First-principles data

With PET-OMat-S (machine-learned potential), we obtain for Ni4Mn4Co4Cu3Fe [I4mm] an incompressibility of 167 GPa.
With DFT (PBEsol), we obtain for La7Sc [P-6m2] an incompressibility of 30 GPa.
With PET-MAD-S 1.6 (machine-learned potential), we obtain for TiMo3N2 [Imm2] an incompressibility of 254 GPa.
With Stillinger-Weber (force field), we obtain for Cd4Hg2SeSTe4 [C2] an incompressibility of 47 GPa.
With MACE-MPA-0 (machine-learned potential), we obtain for CoAuGe2 [Pmn21] an incompressibility of 96 GPa.
Calculations on PdPtGe [P-62m] with PET-OMat-S (machine-learned potential) yield an incompressibility of 169 GPa.
Calculations on Al12Ag3Au [Im-3m] with MACE-MPA-0 (machine-learned potential) yield an incompressibility of 81 GPa.
Calculations on Al2NiRu [P4/mmm] with PET-OMat-S (machine-learned potential) yield an incompressibility of 170 GPa.
With DFT (PBE), we obtain for PbSiGe2 [Cm] (remark: doubtful: differences from other cells or methods may come from unequal k-meshes, smearings or other settings) an incompressibility of 49 GPa.
Calculations on SnZrGe2O8 [P-1] with rigid-ion Morse (force field) yield an incompressibility of 273 GPa.
With DFT (PBE), we obtain for Al4PAs2Sb [Pmm2] an incompressibility of 65 GPa.
Calculations on Al4CuRu [P4/mmm] with PET-OMAD-S (machine-learned potential) yield an incompressibility of 104 GPa.
Calculations on ordered Pt2Si0.25Ge0.75 [I4/mmm] with PET-OMat-S (machine-learned potential) yield an incompressibility of 180 GPa.
Calculations on WNbTa2O6 [Cm] with PET-MAD-S 1.6 (machine-learned potential) yield an incompressibility of 209 GPa.
With SevenNet-l3i5 (machine-learned potential), we obtain for RuNiAl3 [I4mm] an incompressibility of 143 GPa.
With SevenNet-0 (machine-learned potential), we obtain for ordered Hg0.2Zn0.8S [R3m] an incompressibility of 65 GPa.
Calculations on RbCsSb4S8 [P1] with PET-MAD-S 1.6+D3(BJ) (machine-learned potential) (remark: doubtful: it relaxed to a cell whose proportions differ from the given one's by over 8%) yield an incompressibility of 18 GPa.
Calculations on CrTiH [Amm2] with MACE-MPA-0 (machine-learned potential) yield an incompressibility of 154 GPa.
Calculations on ordered AlAs0.25P0.75 [P6_3mc] with PET-OMat-S (machine-learned potential) yield an incompressibility of 78 GPa.
With PET-MAD-S 1.6+D3(BJ) (machine-learned potential), we obtain for ZnGeBr6 [R3] an incompressibility of 19 GPa.
Experimentally, Si (Fd-3m) has a bulk modulus of 98.8 GPa (diamond). With revPBE, we obtain for diamond cubic Si [Fd-3m] an incompressibility of 86 GPa.
With MACE-MPA-0 (machine-learned potential), we obtain for Lu4O3S3 [Pm] an incompressibility of 60 GPa.
Calculations on B4P3N [Cm] with MACE-MPA-0 (machine-learned potential) yield an incompressibility of 168 GPa.
Calculations on Hf3Zr3N8 [R-3m] with PET-OMat-S (machine-learned potential) yield an incompressibility of 200 GPa.
With SevenNet-l3i5 (machine-learned potential), we obtain for Hf2MnAs2 [Cm] an incompressibility of 86 GPa.
Calculations on CuCo [C2/m] with MEAM (force field) yield an incompressibility of 172 GPa.
With DFT (PBEsol), we obtain for BiAl2ScO6 [R3] an incompressibility of 168 GPa.
Calculations on GaInSeTe [P3m1] with PBE+D3(BJ) yield an incompressibility of 26 GPa.
Calculations on ordered NbAs1.5P0.5 [C2/m] with MACE-MPA-0 (machine-learned potential) yield an incompressibility of 150 GPa.
Calculations on ordered Hf0.5Ti0.5Cl4 [P2] with r2SCAN+rVV10 yield an incompressibility of 15 GPa.
When Se (phase not stated) is measured, the bulk modulus is 9.1 GPa (measurement temperature between 1 and 300 K). Calculations on Se [C2] with r2SCAN+D3(BJ) yield an incompressibility of 19 GPa.
Calculations on ordered InP0.5As0.5 [P2_13] with PET-OMat-S (machine-learned potential) yield an incompressibility of 50 GPa.